{"compound": "YAlGeO5", "space_group": "Pbam", "system": "cadmium at the aluminum position, 1 in every 4 substituted", "method": "DFT-r2SCAN", "net spin magnetic moment per cell [μ_B]": 1, "highest spin moment of any atom [μ_B]": 0.233}
{"compound": "K4H4Se2Mo5O23", "space_group": "C2", "system": "fluorine at the oxygen position (site 1 of 24), 1 in every 46 substituted", "method": "rev-vdW-DF2", "net spin magnetic moment per cell [μ_B]": 1, "highest spin moment of any atom [μ_B]": 0.744}